Computed values

* a-HfO2 with a surface OH coverage of 6.7 per nm², reaction O-H* + HfCp2Me2 → O-Hf(C5H5)2Me* + CH4 (HfCp2Me2 = bis(cyclopentadienyl)dimethylhafnium) at a full inhibitor layer of butanethiol (bound by BuSH + OH* → C4H9S* + H2O; 3.3 per nm²), less one molecule per cell,, 10 Pa gas pressure, 1.19 nm² cell: transition-state theory on r2SCAN+rVV10 (remark: not checked against measurements; from a constrained structure, not a true saddle; one patch of a glass that a learned potential made; the top may be a constrained point on the way into the layer; with estimated vibrations) log10 of the net rate per site in s⁻¹, ignoring competing reactions (150 °C) 1.3, log10 of the net rate per site in s⁻¹, ignoring competing reactions (250 °C) 0.6, log10 of the net rate per site in s⁻¹, ignoring competing reactions (350 °C) 0.1
* bare Ru(0001) surface, reaction Ru(tmm)(CO)3 → C7H5O3Ru* + H* (by C-H scission; Ru(tmm)(CO)3 = tricarbonyl(trimethylenemethane)ruthenium) at a full inhibitor layer of 1,3-diisopropylimidazol-2-ylidene (bound by IiPr → C9H15N2* + ½ H2; 1.9 per nm²), less one molecule per cell,, 10 Pa gas pressure, 1.57 nm² cell: transition-state theory on rev-vdW-DF2//r2SCAN+rVV10 (remark: not checked against measurements; other bonds change too; with estimated vibrations) log10 of the net rate per site in s⁻¹, ignoring competing reactions (150 °C) 4.2, log10 of the net rate per site in s⁻¹, ignoring competing reactions (250 °C) 4.2, log10 of the net rate per site in s⁻¹, ignoring competing reactions (350 °C) 4.1
* bare W(110) surface, reaction W-[C4H11Si]* + HfCl4 → W-HfCl3* + [C4H11Si]Cl at a full inhibitor layer of butylsilane (bound by SiH3(nBu) → SiC4H11* + ½ H2; 4.7 per nm²), 10 Pa gas pressure, 1.48 nm² cell: transition-state theory on rev-vdW-DF2//r2SCAN+rVV10 (remark: not checked against measurements; from a constrained structure, not a true saddle; the final products' energy is unknown; with estimated vibrations) log10 of the net rate per site in s⁻¹, ignoring competing reactions (150 °C) -33.9, log10 of the net rate per site in s⁻¹, ignoring competing reactions (250 °C) -27.7, log10 of the net rate per site in s⁻¹, ignoring competing reactions (350 °C) -23.4
* bare Cu(111) surface, reaction [C4H7O2]* + Hf(NMe2)4 → NMe2* + [C4H7O2]Hf(NMe2)3* (Hf(NMe2)4 = tetrakis(dimethylamido)hafnium) at a full inhibitor layer of butanoic acid (bound by nPrCOOH → C4H7O2* + ½ H2; 6.1 per nm²), 10 Pa gas pressure, 1.48 nm² cell: transition-state theory on r2SCAN+rVV10 (remark: not checked against measurements; a surface atom is drawn up, over an unknown barrier; from a constrained structure, not a true saddle; the final products' energy is unknown; with estimated vibrations) log10 of the net rate per site in s⁻¹, ignoring competing reactions (150 °C) -43.8, log10 of the net rate per site in s⁻¹, ignoring competing reactions (250 °C) -36.5, log10 of the net rate per site in s⁻¹, ignoring competing reactions (350 °C) -31.5